DFT results

| compound | symmetry | system | theory | remark | result |
|---|---|---|---|---|---|
| CaCu intermetallic | Pm-3m, No. 221 | - | DFT-PBEsol | without LO-TO splitting | highest zone-center phonon 167 cm⁻¹ |
| B2Ga2Al3As7 | R3m, No. 160 | - | PET-MAD-S 1.6 (machine-learned potential) | - | bulk modulus 79 GPa |
| sodium aluminum iodide Na2AlI3 | Immm, No. 71 | - | DFT-r2SCAN | - | volume 35.0 Å³ per atom |
| TaNb intermetallic | Fd-3m, No. 227 | - | rev-vdW-DF2 | - | lowest optical phonon at the zone centre (negative if imaginary) 141.2 cm⁻¹ |
| Bi2O2S | P-3m1, No. 164 | (0001) in-plane biaxial strain of -2% | PBEsol on HSE06 bands with spin–orbit coupling | - | electron mobility at 300 K (mean over directions) 83.73 cm²/(V s); electron mobility at 300 K (in the strained plane, on average) 79.28 cm²/(V s); electron mobility at 300 K (normal to the strained plane) 92.63 cm²/(V s); hole mobility at 300 K (mean over directions) 20.01 cm²/(V s); hole mobility at 300 K (in the strained plane, on average) 25.08 cm²/(V s); hole mobility at 300 K (normal to the strained plane) 9.860 cm²/(V s) |
| CdSbSe3 | R-3, No. 148 | - | r2SCAN+D3(BJ) | - | lowest optical phonon at the zone centre (negative if imaginary) 27.81 cm⁻¹ |
| RbCaSbI6 | P312, No. 149 | - | PET-OMAD-S (machine-learned potential) | - | elastic constant C44 3.95 GPa; Poisson's ratio (Hill average) 0.327; longitudinal speed of sound in a polycrystal 1.856 km/s; transverse speed of sound in a polycrystal 0.941 km/s; elastic Debye temperature 87.36 K |
| Ba2ZnCd3Ge4 | C222 | - | vdW-DF3-opt1 | - | density of states within about 0.2 eV of the Fermi level 0.241 states/eV per atom |
| BiTeS2 | C2 | - | r2SCAN+D3(BJ) | without LO-TO splitting | highest zone-center phonon 314 cm⁻¹ |
| hafnium nickel silicide HfNi2Si2 | I4/mmm, No. 139 | 10 GPa | DFT-r2SCAN | - | volume 12.7 Å³ per atom |
| InGaPSb | P222_1, No. 17 | - | PET-OMAD-S (machine-learned potential) | without LO-TO splitting | highest zone-center phonon 300 cm⁻¹ |
| Ca2OS | R-3m, No. 166 | - | DFT-r2SCAN | - | formation energy -2.71 eV per atom |
| MoWO4Cl4 | Pm, No. 6 | - | SCAN+rVV10 | doubtful | hole mass (harmonic mean over directions) 1.796 m_e |
| CaLaPdAg | Amm2 | - | DFT-PBEsol | - | volume 25.0 Å³ per atom |
| scandium indium aluminum nitride Sc2InAlN4 | P2/m, No. 10 | - | DFT-PBEsol | - | static dielectric constant 50.7 |
| VPd7 intermetallic | I4/mmm, No. 139 | - | DFT-PBEsol | - | formation energy -0.18 eV per atom |
| MoCo intermetallic | P4/mmm, No. 123 | - | r2SCAN+SOC | - | density of states within about 0.2 eV of the Fermi level 0.568 states/eV per atom |
| CuIn2SnBi intermetallic | P3m1, No. 156 | - | DFT-HSE06 | - | density of states within about 0.2 eV of the Fermi level 0.433 states/eV per atom |
| cesium gold magnesium telluride CsAuMgTe2 | Cmme, No. 67 | (010) in-plane biaxial strain of +3% | DFT-PBEsol | - | volume 35.6 Å³ per atom |
| KSrIrH6 | F-43m | - | RPA@r2SCAN | - | formation energy -0.55 eV per atom |
| LaAu4In intermetallic | F-43m, No. 216 | - | DFT-PBEsol | without LO-TO splitting | highest zone-center phonon 197 cm⁻¹ |
| HgHfCl6 | R-3 | +3% uniaxial strain along [0001] | HISS | - | calculated smallest direct gap 3.936 eV |
| Ba2MgS2Cl2 | I4/mmm, No. 139 | - | DFT-HSE06 | - | calculated band gap 3.53 eV |
| Cu2VTeS3 | Cm | - | PBEsol+DMFT | - | largest lasting moment of a d shell in the paramagnet 0.032 μB; largest instantaneous moment of a d shell 1.762 μB; mass enhancement of the quasiparticles 1.019 |